DFT results

[BEEF-vdW on rescaled rev-vdW-DF2 geometries] Si/Ti-terminated TiSi(210) with one Ti atom 3.1 Å below the surface replaced by Pt, lattice parameters b < c < a (remark: the same calculation in rev-vdW-DF2 missed its lab check on pure metals): substitution energy of Pt for Ti relative to bulk Pt and bulk Ti = 1.53 eV, impurity segregation energy, E(this site) − E(same site type 5.1 Å deep) = -0.20 eV
[HSE06 ΔSCF on r²SCAN+rVV10 geometries] hydroxylated monoclinic HfO2(-111), with 2.3 terminal OH and 2.3 bridging OH per nm², surface O atom (bonded to Hf, and to Ti of the adsorbate; level with the adsorbate-free surface's top heavy atom) beside the adsorbed product of the step O-H* + O-Ti(OiPr)3* → (O)2Ti(OiPr)2* + iPrOH (earlier: Ti(OiPr)4 binds at O-H and loses OiPr as iPrOH), coverage 0.76 per nm² (remark: its lab check passed, but had no case like this; the product may have lower forms): O 1s binding energy (referenced to the vacuum level of the adsorbate-free surface, calibrated to one measured line) = 534.75 eV, O 1s chemical shift referenced to the substrate's own O 1s line = -0.45 eV
[hybrid DFT (HSE06)] 4H-SiC (space group P63mc), vanadium (V, which isn't a vacancy) on Si's site next to a vacancy of C, on the hexagonal site of C and the quasi-cubic site of Si, net spin 1 μB at charge +2 and 2 μB at charge +1, in a metastable form at charge +1 (remark: such energies were too low in their lab check): vertical emission energy for recombination of a conduction band electron with the defect in charge state +2 = 2.34 eV, vertical optical transition energy for electron ionization at q = +1 = 3.09 eV, vertical photoluminescence energy for hole capture at charge +1 = 0.05 eV, vertical photoionisation energy for hole release from charge state +2 = 0.80 eV
[HSE06-D3(BJ)//r²SCAN+rVV10] bulk PdCl2 (space group Pnnm), etch reaction PdCl2(s) + PEt3(g) → PdCl2(PEt3)(g) (remark: only r2SCAN+rVV10 has a lab check's verdict): energy change of the overall reaction per etched atom = -0.38 eV
[r²SCAN ΔSCF] In-Ga-Zn oxide (amorphous, 1:4:1 metal atomic ratio), O atom (neighbours Ga at 1.84 Å (which has 4 O), Zn at 2.04 Å (5 O), Ga at 2.18 Å (5 O), In at 2.27 Å (6 O)), sample 5, generated by quenching, no defect introduced (remark: not checked against measurements; a learned potential made the glass): oxygen 1s core-level binding energy minus its mean value in the film without defects = -0.54 eV
[RPBE//rev-vdW-DF2] the reaction N2H4* → NH2NH* + H* on Mo(321) precovered with 3.0 (CH3)3CN per nm², 1.67 nm² cell (remark: the layer has a lower arrangement that the search missed; the search may have missed a lower arrangement of the layer): intrinsic activation energy of the surface step, from the adsorbed reactant = 0.65 eV
[HSE06-D3(BJ)//r²SCAN+rVV10] Si(110), with one F on each top Si atom, etch step (*Si)SiF3 + F2(g) → *SiF + SiF4(g) (F2 breaking the last Si-Si back bond; once the site has reacted with 2 F2), 1.25 nm² cell (remark: its k-points omit Γ, so the gap may be too wide; may include the relief of strain in an etched pit): calculated thin-slab band gap including surface states after the reaction step and removal of any gaseous product = 2.45 eV, slab HOMO energy vs. vacuum after reaction, with any gas-phase product removed = -7.44 eV, vacuum-referenced energy of the slab's lowest unoccupied state after reaction and desorption of any volatile product = -4.99 eV
[r²SCAN+rVV10] 6-layer stack of WS2 in AbA BcB CaC AbA BcB AbA stacking, sites labeled bottom to top, uppercase for anions and lowercase for cations (remark: not checked against measurements): change in average atomic-site electrostatic potential from layer 1 to layer 2 (numbered from the bottom up) = -46.4 mV, charge transfer (CT) in electrons from lower layer 1 to upper layer 2 = 1.64 ×10¹² cm⁻², change in average atomic-site electrostatic potential from layer 2 to layer 3 (numbered from the bottom up) = -54.8 mV, charge transfer (CT) in electrons from lower layer 2 to upper layer 3 = 1.69 ×10¹² cm⁻², change in average atomic-site electrostatic potential from layer 3 to layer 4 (numbered from the bottom up) = -55.3 mV, charge transfer (CT) in electrons from lower layer 3 to upper layer 4 = 1.70 ×10¹² cm⁻²